Task: estimate the HSE06//r2SCAN+rVV10 result for initially clean amorphous Al2O3 with 9.9 O atoms per nm² replaced by S (1.11 nm² supercell) (remark: a rebuilt layer, which a real surface needn't reach; one patch of a glass that a learned potential made; the slab may be too thin).
Answer: highest occupied level of the slab's upper half (relative to vacuum) -7.43 eV and lowest unoccupied level of the slab's upper half (relative to vacuum) -4.46 eV

Q: What does HSE06//r2SCAN+rVV10 give for 4H-SiC(11-20), clean before adsorbing 3.7 Br nm⁻² (1.07 nm² supercell) (remark: r2SCAN+rVV10 missed its lab check on level shifts)?
A: The highest occupied level of the slab's upper half (relative to vacuum) is -6.46 eV and the lowest unoccupied level of the slab's upper half (relative to vacuum) is -4.92 eV.

Q: What does r2SCAN+rVV10 give for initially bare α-MoO3(010), after replacing 3.1 O per nm² by 2 Cl each (1.29 nm² cell) (remark: a rebuilt layer, which a real surface needn't reach; the slab may be too thin)?
A: The highest occupied level of the slab's upper half (relative to vacuum) is -8.29 eV and the lowest unoccupied level of the slab's upper half (relative to vacuum) is -6.11 eV.

Task: estimate the r2SCAN+rVV10 result for initially bare Cu2O(111), after adsorbing 9.7 HCl per nm² (1.24 nm² cell) (remark: a rebuilt layer, which a real surface needn't reach).
Answer: highest occupied level of the slab's upper half (relative to vacuum) -5.28 eV and lowest unoccupied level of the slab's upper half (relative to vacuum) -4.06 eV

Task: estimate the r2SCAN+rVV10 result for initially clean m-WO3(001) with substitutional S_O at an areal density of 5.5 nm⁻² (1.08 nm² supercell).
Answer: highest occupied level of the slab's upper half (relative to vacuum) -6.32 eV and lowest unoccupied level of the slab's upper half (relative to vacuum) -5.76 eV

Task: estimate the r2SCAN+rVV10 result for hydroxylated MgO(111), with 13.1 bridging OH per nm², after replacing 9.8 OH per nm² by Br (0.92 nm² cell) (remark: a rebuilt layer, which a real surface needn't reach).
Answer: highest occupied level of the slab's upper half (relative to vacuum) -7.23 eV and lowest unoccupied level of the slab's upper half (relative to vacuum) -3.22 eV

Task: estimate the HSE06//r2SCAN+rVV10 result for O/GaAs(110) with 2.2 O atoms nm⁻² adsorbed on the originally clean surface (1.35 nm² supercell) (remark: a rebuilt layer, which a real surface needn't reach; r2SCAN+rVV10 missed its lab check on level shifts).
Answer: highest occupied level of the slab's upper half (relative to vacuum) -5.21 eV and lowest unoccupied level of the slab's upper half (relative to vacuum) -3.68 eV

Task: estimate the HSE06//r2SCAN+rVV10 result for (111)-oriented bixbyite-phase Y2O3 with HBr adsorbed on its previously bare surface at an areal density of 0.5 nm⁻² (1.94 nm² supercell).
Answer: highest occupied level of the slab's upper half (relative to vacuum) -6.59 eV and lowest unoccupied level of the slab's upper half (relative to vacuum) -1.83 eV

Q: What does HSE06//r2SCAN+rVV10 give for clean hexagonal La2O3(0001) after uptake of 0.8 HF/nm² (1.20 nm² supercell) (remark: a rebuilt layer, which a real surface needn't reach)?
A: The highest occupied level of the slab's upper half (relative to vacuum) is -6.23 eV and the lowest unoccupied level of the slab's upper half (relative to vacuum) is -1.10 eV.

Q: What does HSE06//r2SCAN+rVV10 give for hydroxylated monoclinic ZrO2(001), with 7.5 bridging OH per nm², after replacing 1.9 OH per nm² by Cl (1.07 nm² supercell)?
A: The highest occupied level of the slab's upper half (relative to vacuum) is -8.03 eV and the lowest unoccupied level of the slab's upper half (relative to vacuum) is -2.99 eV.

Q: What does HSE06//r2SCAN+rVV10 give for fluorinated anatase TiO2(001), with 4.7 terminal F per nm² (1.28 nm² cell)?
A: The highest occupied level of the slab's upper half (relative to vacuum) is -9.75 eV and the lowest unoccupied level of the slab's upper half (relative to vacuum) is -5.72 eV.

Task: estimate the HSE06//r2SCAN+rVV10 result for AlN(0001), with OH on three in four of the top Al atoms and H2O on the rest, after adsorbing 2.0 HCl per nm² (1.00 nm² cell) (remark: a rebuilt layer, which a real surface needn't reach; the polar slab has an unscreened field; the starting surface has a lower form).
Answer: highest occupied level of the slab's upper half (relative to vacuum) -8.11 eV and lowest unoccupied level of the slab's upper half (relative to vacuum) -2.80 eV

Task: estimate the HSE06//r2SCAN+rVV10 result for the (10-10) surface of GaN, capped with one OH per top-layer Ga and one H per top-layer N, after uptake of 1.0 HCl per nm² (0.99 nm² supercell) (remark: a rebuilt layer, which a real surface needn't reach).
Answer: highest occupied level of the slab's upper half (relative to vacuum) -7.05 eV and lowest unoccupied level of the slab's upper half (relative to vacuum) -3.36 eV

Q: What does r2SCAN+rVV10 give for diamond(100)-(2×1), with one H on each dimer atom, after adsorbing 4.0 HCl per nm² (1.01 nm² cell) (remark: a rebuilt layer, which a real surface needn't reach; this method missed its lab check on level shifts)?
A: The highest occupied level of the slab's upper half (relative to vacuum) is -5.13 eV and the lowest unoccupied level of the slab's upper half (relative to vacuum) is -1.26 eV.

Q: What does r2SCAN+rVV10 give for bare SrO-terminated tetragonal SrTiO3(001) after adsorption of 14.9 HCl per nm² (1.21 nm² supercell) (remark: a lower structure may exist; a rebuilt layer, which a real surface needn't reach)?
A: The highest occupied level of the slab's upper half (relative to vacuum) is -7.58 eV and the lowest unoccupied level of the slab's upper half (relative to vacuum) is -5.28 eV.

Q: What does r2SCAN+rVV10 give for F-terminated Si(111) (one F per top Si atom) with 6.9 F per nm² additionally adsorbed (1.15 nm² supercell) (remark: a rebuilt layer, which a real surface needn't reach; this method missed its lab check on level shifts)?
A: The highest occupied level of the slab's upper half (relative to vacuum) is -6.93 eV and the lowest unoccupied level of the slab's upper half (relative to vacuum) is -5.45 eV.

Task: estimate the HSE06//r2SCAN+rVV10 result for α-quartz SiO2(10-10) with 7.6 vicinal silanols per nm², after replacing 0.8 OH per nm² by Cl (1.31 nm² supercell).
Answer: highest occupied level of the slab's upper half (relative to vacuum) -9.19 eV and lowest unoccupied level of the slab's upper half (relative to vacuum) -1.44 eV

Q: What does HSE06//r2SCAN+rVV10 give for partially F-substituted Ge(111):H (one H per top Ge atom, 7.2 H nm⁻² exchanged for F) (1.25 nm² supercell) (remark: r2SCAN+rVV10 missed its lab check on level shifts)?
A: The highest occupied level of the slab's upper half (relative to vacuum) is -7.56 eV and the lowest unoccupied level of the slab's upper half (relative to vacuum) is -6.49 eV.

Q: What does r2SCAN+rVV10 give for a-Si3N4 with F and NH in a rearranged structure, after HF adsorption at 6.9 per nm² (1.16 nm² supercell) (remark: a rebuilt layer, which a real surface needn't reach; one patch of a glass that a learned potential made)?
A: The highest occupied level of the slab's upper half (relative to vacuum) is -6.49 eV and the lowest unoccupied level of the slab's upper half (relative to vacuum) is -1.53 eV.

Q: What does r2SCAN+rVV10 give for initially bare rutile GeO2(110), after replacing 3.7 O per nm² by 2 F each (1.07 nm² cell) (remark: sensitive to the slab's thickness)?
A: The highest occupied level of the slab's upper half (relative to vacuum) is -9.17 eV and the lowest unoccupied level of the slab's upper half (relative to vacuum) is -6.20 eV.